zinc blende GaN co-doped with 25% Mg and 12.5% Nb on the cation sites (stress-free, one quasi-random Ga30Mg12Nb6N48 cell) was studied in r²SCAN+rVV10, where its volume per cation equals 24.11 Å^3.

diffusion of the Al vacancy in bulk IrAl was studied in r2SCAN (remark: this method missed its lab check), where its E_mig equals 2.51 eV.

C at the coincidence interface of Rh(111) with N-terminated WC-type TaN(0001) (one solute atom per 1.00 nm², matched at 16:13 surface cells, rotated by 13.9°, TaN strained by 1.5% and 1.5%) was studied in PBEsol (remark: the same calculation in r2SCAN missed its lab check; an idealized interface, with no sites tried inside the TaN; the fracture surfaces are metastable), where its change in ideal work of separation per segregant atom, Rice-Wang thermodynamic model, segregant on the TaN fracture surface (negative if embrittling) equals 0.24 eV.

Within PBE0-D3(BJ)//ωB97X-D3(BJ), the gas-phase dissociative ionization e⁻ + Zn(CF3) → Zn + CF3⁺ + 2 e⁻ (remark: not checked against measurements) is found to have a 0 K thermochemical threshold energy of 9.76 eV.

Gd-substituted SrTiO3 perovskite (2 Gd replacing Sr, 1 Sr vacancy, 4-f.u. cell) (lowest arrangement found, stress-free, space group Pm, pseudocubic axes a ≤ b ≤ c, single domain at 0 K and fixed strain) was studied in r²SCAN+rVV10 with PBEsol's Born charges and ε∞ (remark: this method missed its lab check; the cell is polar, so this may be a frozen ferroelectric's response; omits the quantum motion that keeps real SrTiO3 non-polar), where its c-axis relative permittivity between −1 and +1 MV/cm equals 85.1, its polarization change ΔP along c under an applied field of 1 MV/cm equals 7.45 μC/cm2 and its energy storage density at 1 MV/cm along c equals 3.63 J/cm³.

Within transition-state theory on ωB97M-V//r²SCAN+rVV10, the reaction O-H* + Ru(tmm)(CO)3 → O-Ru(CO)3(tmm·H)* (Ru(tmm)(CO)3 = tricarbonyl(trimethylenemethane)ruthenium) at a full inhibitor layer of (tert-butyl)(dimethylamino)dimethylsilane (bound by SiMe2(tBu)(NMe2) + H* → SiC6H15* + C2H7N; 2.1 per nm²) on amorphous SiO2 film surface with an areal OH density of 4.1/nm² (1.45 nm² cell, gas at 10 Pa) (remark: not checked against measurements; from a constrained structure, not a true saddle; one patch of a glass that a learned potential made; the slab has a lower form; with estimated vibrations) is found to have an activation energy of the reaction from the adsorbed state, from the local Arrhenius slope at 250 °C of 1.75 eV, a decadic logarithm of the rate coefficient in s⁻¹ for reaction out of the adsorbed state at 250 °C of -4.9, a log10 of the backward rate constant (s⁻¹) at 250 °C of 3.2 and a lg(r_f / s⁻¹) per site, reverse reaction excluded, T = 250 °C of -12.3.

An O atom (bonded to 1 Ga and 2 Zn; to 1 Ga and 3 Zn without the defect; 2.66 Å from the defect) at interstitial H (charge +1; as a hydroxyl; nearest metals Ga at 2.4 Å, Ga at 2.6 Å, Zn at 2.6 Å, Zn at 2.6 Å and Zn at 2.6 Å) in amorphous gallium zinc oxide with an atomic Ga:Zn ratio of 1:1 was studied in r2SCAN (remark: such values missed their lab check; a learned potential made the glass; includes a lasting rearrangement of the glass), where its ¹⁷O NMR quadrupolar coupling parameter C_Q equals 5.02 MHz and its electric-field-gradient (EFG) asymmetry η equals 0.30.

Within r²SCAN-D4//ωB97X-D3(BJ), the NH + H channel of gas-phase NH2 dissociation (remark: not checked against measurements) is found to have a bond dissociation energy at 0 K of 3.96 eV.

a free-standing (001) film of 6 cation layers cut from polar orthorhombic (Pca21) ZrO2 (polar axis c, with 1 × (Cl⁻ added on the positive face and H⁺ added on the negative face) per 27 Å² cell) was studied in HSE06 on r²SCAN+rVV10 geometries (remark: not checked against measurements; sensitive to the arrangement of H; the k-mesh can miss a band edge), where its surface ionization energy at the positive end of the polarization equals 7.53 eV, its ionisation potential at the negatively polarised face equals 7.20 eV, its electron affinity (positive polarization face) equals 3.06 eV, its electron affinity χ of the negatively poled surface equals 2.73 eV and its calculated energy band gap (counting any surface states) equals 4.47 eV.

Mo(CO)6 adsorbed on a full inhibitor layer of methanesulfonic acid (bound by MeSO3H → CH3SO3* + ½ H2; 5.9 per nm²), less one molecule per cell, on clean Mo(110) surface (1.54 nm² cell) was studied in optB88-vdW//r²SCAN+rVV10 (remark: not checked against measurements; the reference layer relaxed to a lower form), where its energy of molecular adsorption, with negative values meaning bound equals -0.60 eV.

Within DD-RSH-CAM, Sb on Cu's site in Cu2O (space group Pn-3m) (remark: this charge state isn't settled) is found to have a d_min(Sb–O), q = +1 of 2.21 Å, a Sb displacement from the ideal lattice site, charge state +1 of 0.01 Å, a d_min(Sb–O), q = 0 of 2.24 Å and a Sb displacement from the ideal lattice site, charge state 0 of 0.00 Å.

Co(acac) adsorbed on Si-terminated CoSi2(111) (acac: acetylacetonate) was studied in rev-vdW-DF2, where its r(Co–O) within the adsorbate equals 2.06 Å and its max. C-O bond length (adsorbate) equals 1.40 Å.

Within DD-RSH-CAM, rhenium at the zinc position in B4 ZnO (remark: spin-orbit coupling matters here, and is left out; less sure for a partly filled d or f shell; a charge may not be stable; an unsure finite-size correction; the host's gap may be too wide) is found to have a (5+/4+) level relative to the valence band maximum of 0.01 eV and a (5+/4+) level's depth below the conduction band minimum of 3.93 eV.

Within harmonic transition-state theory on r²SCAN+rVV10//rev-vdW-DF2, formation of cyclo[CH2CH2CH2CH2CH]* and H* from cyclo[CH2CH2CH2CH2CH2]* on the Ru(10-11) facet (remark: the same calculation in rev-vdW-DF2 missed its lab check on barriers) is found to have a log10 of the forward rate constant in s⁻¹ at 200 °C of 8.2, a log10 of the forward rate constant in s⁻¹ at 300 °C of 8.9, a log10 of the forward rate constant in s⁻¹ at 400 °C of 9.4, a log₁₀(k_−1/s⁻¹), reverse step, per site with θ = 1 for each reacting adsorbate, T = 300 °C of 2.7 and a common logarithm of the reaction probability per molecule striking the surface from the gas at 300 °C of -0.2.

The reaction H* + H* → H2(g) (recombinative desorption) at neighbouring atoms of two dimers in one row (Ge-H and Ge-H) on H-covered Ge0.875Sn0.125(001)-2×1, coherently strained to Ge (−1.9% in-plane strain) (2.56 nm² cell) was studied in r²SCAN+rVV10 (remark: not checked against measurements; one random arrangement of the alloy), where its reaction energy to the separated products equals 1.50 eV, its reaction energy to the adsorbed products, before desorption equals 1.42 eV and its energy cost of desorbing the gaseous product from the surface equals 0.07 eV.

A Ga atom (neighbours O at 1.79, 1.82 and 1.86 Å; nearest metal Ga at 2.72 Å; 1.69 Å from the defect) at an O vacancy holding one H (charge 0; as H on metal; the missing O was bonded to 3 Ga; nearest metals Ga at 1.7 Å, Ga at 2.0 Å, Ga at 2.1 Å, Ga at 3.4 Å and Ga at 3.6 Å) in amorphous multicomponent oxide with In, Ga and Zn cations in a mole ratio of 1:3:2 was studied in HSE06 on r²SCAN geometries (remark: not checked against measurements; a learned potential made the glass; this method's Ga and In couplings were 30 to 70% too small in two measured radicals; the isotropic part lacks core polarization; this form is never the stable one in HSE06), where its ⁶⁹Ga isotropic HFC constant equals 792 MHz, its smallest-magnitude principal value of the ⁶⁹Ga hyperfine tensor equals 740 MHz, its intermediate-magnitude ⁶⁹Ga A-tensor principal component equals 743 MHz and its principal ⁶⁹Ga HFCC (largest in magnitude) equals 893 MHz.

an isolated pair of neutral Zr and Pb atoms (lowest electronic state found, relative to the separate atoms) was studied in scalar-relativistic ωB97M-V (remark: not checked against measurements), where its interaction energy ΔE_int at 0.8 Å equals 741.3 eV, its interaction energy ΔE_int at 0.9 Å equals 456.0 eV and its interaction energy ΔE_int at 1 Å equals 289.4 eV.

scission of surface-bound CH2CCHCCH into surface-bound CH2CCHC and CH on the Al termination of θ-CuAl2(001) was studied in harmonic transition-state theory on rev-vdW-DF2 (remark: this method missed its lab check on barriers; the surface itself rearranges), where its log₁₀(k_−1/s⁻¹), reverse step, per site with θ = 1 for each reacting adsorbate, T = 300 °C equals 0.4.

An O atom (bonded to 3 In; 3.86 Å from the defect) at interstitial H (charge -1; as a hydroxyl; nearest metals Ga at 2.4 Å, In at 2.5 Å, Ga at 2.6 Å, In at 2.6 Å and In at 2.7 Å) in amorphous In-Ga oxide (In:Ga = 2:1) was studied in r2SCAN (remark: such values missed their lab check; a learned potential made the glass; metals trap two of the electrons, and in HSE06 such forms are almost never as stable as charge +1), where its ¹⁷O NMR quadrupolar coupling parameter C_Q equals -2.09 MHz and its electric-field-gradient (EFG) asymmetry η equals 0.76.

Within HSE06 (partly with r²SCAN force constants) + T-matrix and Boltzmann transport, selenium at the carbon position in 3C-SiC (space group F-43m, No. 216) (charge +2, no free-carrier scattering, 1e20 defects/cm³) (remark: the same calculation in r2SCAN missed its lab check on dopants that give free carriers; the defect's scattering is probably a little low; may not be converged in the phonon mesh) is found to have a phonon thermal conductivity degradation (T = 300 K) of 59 % and an extra thermal resistivity at T = 300 K of 2.7 m K/kW.

Cobalt at the titanium position in TiB2 (space group P6/mmm, No. 191) was studied in RPBE on r²SCAN geometries (remark: not checked against measurements; may not be converged with the cell's size), where its Co impurity formation energy, referenced to bulk Co and bulk Ti equals 4.13 eV.

a supported Cu_5 cluster on a single layer of MoSe2 (unreacted with the surface) was studied in rev-vdW-DF2 (remark: the same calculation in r2SCAN+rVV10 missed its lab check), where its energy of the heaped or upright form less the flat-lying form equals 0.06 eV.

the gas-phase dissociative ionization e⁻ + TaFCl → TaF + Cl⁺ + 2 e⁻ was studied in CCSD(T)//ωB97X-D3(BJ) (remark: not checked against measurements; a ground state's spin is unsure; spin-contaminated), where its 0 K thermochemical threshold energy equals 17.75 eV.

Within r²SCAN+rVV10, a top Hf atom (originally bonded to already come out onto the surface, 6.3 Å from its site, and has 6 F) carrying 1 Me2amd (the surface has 1 F fewer; Me2amd = N,N'-dimethylacetamidinate) on fluorinated (-111) facet of m-HfO2 carrying 18.3 F per square nanometre (in a rebuilt form of the surface, 1.31 nm² cell) (remark: the surface has many rebuilt forms, and lower ones may exist; the surface is metastable, as it has a lower form) is found to have a Bader charge of the Hf atom of 2.75 e, a total ligand charge from Bader analysis of -0.42 e, an outward displacement of the Hf atom of -0.64 Å, a length of the shortest bond between Hf and a surface atom of 2.14 Å and a number of surface atoms still bonded to the Hf atom of 4.